Simulation summary

## non-polar orthorhombic (Pbcn) ZrO2 with Sn on 18.8% of the cation sites, stress-free, one quasi-random Zr26Sn6O64 cell
r2SCAN+rVV10 results
volume/cation: 36.54 Å³

## GaN with 16.7% cation-site Lu doping in the layered-hexagonal (h-BN-type) phase, layers held planar, fully relaxed, single Ga$_{40}$Lu$_8$N$_{48}$ SQS
r2SCAN+rVV10 results
volume/cation: 23.50 Å³
c/a: 1.375

## antipolar Pbca HfO$_2$ with a cation-site Sc fraction of 6.25% and O-site vacancy fractions of 1.56% compensating plus 1.56% uncompensated, fully relaxed, single Hf$_{30}$Sc$_2$O$_{62}$ SQS
r2SCAN+rVV10 results
volume/cation: 32.83 Å³

## wurtzite AlN alloyed with Zn and Si at 8.33% and 8.33% of the cation sites, respectively, uniform switching path through layered-hexagonal, (0001) film, ε$_{biax}$ = -2%, one quasirandom Al$_{40}$Zn$_4$Si$_4$N$_{48}$ cell
r2SCAN+rVV10 results
V/N$_{cation}$ at the transition state: 18.56 Å³
c/a (TS): 1.528
theoretical energy band gap (at the transition state): 3.8 eV